DFT results

HSE06 hybrid DFT gives a pair made of a boron-for-carbon substitution and a nitrogen-for-carbon substitution in 4H-carborundum (4H polytype, charge +1, spin 1/2, on the hexagonal site of C and the quasi-cubic site of C, about C1 symmetry, nucleus: Si with 2 C at 1.87 Å, 1 N at 1.91 Å and 1 B at 1.92 Å, 1.92 Å from the atom with the most spin) a net spin on the atom (in its Voronoi cell) of 0.005 electrons, a net s spin on the atom (in its PAW sphere) of -0.002 electrons, a net p spin on the atom (in its PAW sphere) of -0.004 electrons and a net d spin on the atom (in its PAW sphere) of 0.005 electrons.

r²SCAN on HSE06 geometries predicts that a pair made of a phosphorus-for-silicon substitution and hydrogen at an interstitial site in beta-trisilicon tetranitride in P63/m, No. 176 (charge +1, spin 1/2, about C1 symmetry, nucleus: Si with 4 N at 1.73 to 1.74 Å, 2.66 Å from the atom with the most spin) (remark: this charge is never the stable one) has a net spin on the atom (in its Voronoi cell) of -0.002 electrons.

DD-PBE0 on HSE06 geometries gives Te on Si's site in diamond cubic Si in Fd-3m (charge +1, spin 1/2, about Td symmetry, nucleus: Si with 4 Si at 2.36 Å, 4.26 Å from the atom with the most spin, mean of 12 alike) (remark: probably depends on the cell's size; sensitive to the k-mesh) a net spin on the atom (in its Voronoi cell) of 0.002 electrons.

HSE06 hybrid DFT predicts that C on O's site next to Sn on Si's site in α-quartz SiO2 in P3221 (charge -1, spin 1/2, about C1 symmetry, nucleus: Si with 3 O at 1.62 to 1.65 Å and 1 C at 1.78 Å, 1.78 Å from the atom with the most spin) has a net spin on the atom (in its Voronoi cell) of 0.039 electrons, a net s spin on the atom (in its PAW sphere) of -0.004 electrons, a net p spin on the atom (in its PAW sphere) of 0.001 electrons and a net d spin on the atom (in its PAW sphere) of 0.014 electrons.

HSE06 hybrid DFT predicts that a pair made of fluorine at an interstitial site and hydrogen at an interstitial site in monoclinic zirconium(IV) oxide (charge -1, spin 1/2, about C1 symmetry, nucleus: Zr with 7 O at 2.06 to 2.28 Å, 3.34 Å from the atom with the most spin) (remark: this charge is never the stable one) has a net spin on the atom (in its Voronoi cell) of 0.035 electrons, a net s spin on the atom (in its PAW sphere) of 0.003 electrons and a net d spin on the atom (in its PAW sphere) of 0.023 electrons.

r²SCAN on HSE06 geometries gives a lanthanum-site vacancy in A-type lanthanum sesquioxide (charge 0, spin 1/2, about C1 symmetry, nucleus: La with 7 O at 2.28 to 2.81 Å, 4.03 Å from the atom with the most spin) (remark: a lower, rearranged state exists; the state is in doubt) a net spin on the atom (in its Voronoi cell) of -0.001 electrons.

r²SCAN on HSE06 geometries gives N on Si's site in zinc-blende SiGe in F-43m (an ordered alloy, charge 0, spin 1/2, about Td symmetry, nucleus: Ge with 4 Si at 2.40 to 2.41 Å, 7.05 Å from the atom with the most spin, mean of 12 alike) a net spin on the atom (in its Voronoi cell) of 0.001 electrons.

HSE06 hybrid DFT gives the divacancy in diamond-cubic germanium in Fd-3m, No. 227 (at the measured lattice, charge -1, spin 1/2, about Cs symmetry, nucleus: Ge with 4 Ge at 2.45 to 2.54 Å, 3.97 Å from the atom with the most spin, mean of 2 alike) (remark: this charge is never the stable one; may be spin-contaminated) a net spin on the atom (in its Voronoi cell) of 0.024 electrons, a net s spin on the atom (in its PAW sphere) of 0.003 electrons and a net p spin on the atom (in its PAW sphere) of 0.009 electrons.

r²SCAN on HSE06 geometries gives an oxygen-site vacancy in tetragonal rutile tin(IV) oxide (charge +1, spin 1/2, about C2v symmetry, nucleus: Sn with 5 O at 2.01 to 2.06 Å, with the most spin, mean of 2 alike) a net spin on the atom (in its Voronoi cell) of 0.162 electrons.

PBEsol on HSE06 geometries gives a pair made of a carbon-for-oxygen substitution and a fluorine-for-oxygen substitution in monoclinic hafnium(IV) oxide in P21/c, No. 14 (charge 0, spin 1/2, on the O site with 4 Hf at a mean 2.20 Å and the O site with 3 Hf at a mean 2.08 Å, about C1 symmetry, nucleus: F with 3 Hf at 2.10 to 2.34 Å, part of the defect, 2.63 Å from the atom with the most spin) (remark: this charge is never the stable one) a net spin on the atom (in its Voronoi cell) of 0.001 electrons.

DD-PBE0 on HSE06 geometries predicts that a pair made of a phosphorus-for-silicon substitution and hydrogen at an interstitial site in orthorhombic Si2N2O (disilicon dinitride oxide) in Cmc21, No. 36 (charge -1, spin 1/2, about C1 symmetry, nucleus: Si with 1 O at 1.62 Å and 3 N at 1.72 to 1.73 Å, 2.74 Å from the atom with the most spin) (remark: this charge is never the stable one) has a net spin on the atom (in its Voronoi cell) of 0.005 electrons.

PBEsol on HSE06 geometries predicts that an oxygen divacancy in zircon-type hafnium(IV) silicate (charge +1, spin 1/2, about C2v symmetry, nucleus: Hf with 7 O at 2.03 to 2.25 Å, 3.67 Å from the atom with the most spin, mean of 2 alike) has a net spin on the atom (in its Voronoi cell) of 0.103 electrons.